DFT results

formula & space group & case & functional & remark & mean electron mass [m_e] & experimental value \\
\hline
Mg$_4$AsCl$_5$ & P$\bar{6}$2m & - & PBEsol & - & 0.30 & - \\
silica & P6$_2$22 & +1.5% uniaxial strain along [1-100], other dimensions held & r2SCAN & - & 0.52 & SiO2 (amorphous): electron mass 0.5 m_e (film, tunnelling effective mass, thermally grown thin oxide, Fowler-Nordheim tunnelling) \\
scheelite lanthanum niobate & - & -1% biaxial strain in the (001) plane & PBEsol & doubtful: the k-points may have missed a band edge, or a crossing of bands & 2.56 & - \\
LaCuSTe & P2$_1$/c & +0.75% biaxial strain in the (010) plane & PBEsol & - & 0.27 & - \\
Ag$_6$SiMoO$_8$ & R3 & +0.75% biaxial strain in the (10-10) plane & PBE & - & 0.59 & - \\
La$_4$O$_4$SSe & P2/m & - & PBEsol & doubtful & 0.89 & - \\
SnGe$_2$SiO$_8$ & Imm2 & - & PBEsol & - & 0.26 & - \\
Mg$_2$SnGeN$_4$ & Pc & +1.5% biaxial strain in the (100) plane & PBE & - & 0.18 & - \\
B6Sb & R-3m & - & PBE & - & 0.22 & - \\
Na$_2$TaNbO$_6$ & Fm$\bar{3}$m & +2% uniaxial strain along [110] & PBEsol & - & 0.40 & - \\
YScGaN3 & Imm2 & - & PBE & - & 0.37 & - \\
alpha-germanium nitride & - & - & PBEsol & - & 0.26 & - \\
HfZrC2O8 & I-4m2 & at 6 GPa & PBEsol & - & 1.60 & - \\
GeSi2O6 & C222 & - & SCAN & - & 0.54 & - \\
Ba4Ti3O10 & Cmce & - & PBEsol & - & 0.65 & - \\
MgCd4ZnS6 & P3m1 & - & PW91 & - & 0.16 & - \\